DFT results

We ran HSEsol on a freestanding sheet of Ga2TeSe (bilayer, one layer rotated by 180°, Se at the hollow site) and found that its theoretical lowest direct bandgap is 1.710 eV. We ran sX-LDA on a freestanding sheet of SnAt2 (2L, parallel, top-layer At over bottom-layer Sn) and found that its theoretical lowest direct bandgap is 1.991 eV. We ran HSE06 on a freestanding sheet of CaTlSCl (2L, parallel, top-layer Tl over bottom-layer Ca) and found that its theoretical lowest direct bandgap is 1.884 eV. We ran GW (G0W0@r2SCAN) on a freestanding sheet of Ca2In2S5 (bilayer, parallel stacking, S above subsurface S) and found that its theoretical lowest direct bandgap is 2.332 eV.